First-principles data

## rhombohedral YOF in R3̄m, interstitial vanadium diffusion, q = +2, unpaired electrons: 3
HSE06 hybrid DFT results
remark: r2SCAN's barrier changed by +0.32 eV from the smaller supercell to the larger, so it may not be converged in the cell's size; In r2SCAN the search met a form with two or more host atoms on other elements' sites, 3.3 eV under the path's top
3D migration barrier: 3.79 eV

## (100) NaErCl₄ surface in P2/c, terminated by a half layer of Na over Cl, from the bulk band edges
HSE06 hybrid DFT results
remark: 4f levels left out
electron affinity (EA): 1.34 eV

## ZrMn₆Ge₆ in P6/mmm, Pd at infinite dilution
r2SCAN meta-GGA results
remark: it replaces Mn
heat of solution ΔH_sol at the solubility limit: 1.10 eV
solute misfit volume: 6.1 Å³ per solute atom

## tilasite (CaMg(AsO₄)F), vacant F site, under the most favorable growth conditions for the defect
r²SCAN with HSE06 band edges results
defect formation energy at mid-gap: 0.69 eV